Calculated properties

V₂HfWS₈ in Pmm2, no. 25
functional: HSE06+D3(BJ)
computed E_gap: 0.00 eV

Na₂GaAlO₄ in I4̄, no. 82
functional: r²SCAN+D3(BJ)
computed E_gap: 4.26 eV

Sr₂CaI₆ in P6̄2m, no. 189
functional: AK13
computed E_gap: 4.57 eV

WMnCrAl in F-43m
functional: HSE06 hybrid DFT
computed E_gap: 0.00 eV

ordered Ba₀.₈Sr₀.₂Te in R3̄m, no. 166
functional: TASK
computed E_gap: 3.02 eV

FeB-type hafnium monosilicide, (100) in-plane biaxial strain of +1.5%
functional: HSE06 hybrid DFT
computed E_gap: 0.00 eV

Si₅CGe₄ in R3m, no. 160, ε_[0001] = -3%, uniaxial
functional: HSE06 hybrid DFT
computed E_gap: 0.00 eV

Al₃PSb₂ in I4̄m2, no. 119, (001) biaxial strain, ε∥ = -4.5%, ε⊥ = 0
functional: GLLB-SC
computed E_gap: 1.31 eV

AcHgO6I in P312, +3% biaxial strain in the (0001) plane, other dimensions held
functional: DD-PBE0+SOC
computed E_gap: 3.52 eV

TaVIr₆Al₄ in I4/mmm, no. 139, ε_[001] = +2.4%, uniaxial
functional: vdW-DF-C09
computed E_gap: 0.00 eV

Hf2SnC MAX phase in P63/mmc
functional: HSE06 hybrid DFT
computed E_gap: 0.00 eV

InGaAlP₃ in P6₃mc, no. 186
functional: HSE06 hybrid DFT
computed E_gap: 1.83 eV